A C atom (in C6H17HfN2O; bonded to 3 H and N; 3.1 Å above the adsorbate-free surface's top heavy atom) of the adsorbed product of the step O-Hf(NEtMe)3* + H2O → O-Hf(NEtMe)2(OH)* + HNEtMe (earlier: Hf(NEtMe)4 binds at O-H and loses NEtMe as HNEtMe) on hydroxylated α-cristobalite SiO2(101) (single silanols, 4.9 OH/nm²) (coverage 0.61 per nm²) was studied in PBEsol ΔSCF on r2SCAN+rVV10 geometries (remark: its lab check passed, but had no case like this; the product may have lower forms), where its C 1s core-electron binding energy (CEBE) from the adsorbate-free substrate's vacuum level on a scale anchored to one measured line equals 291.04 eV.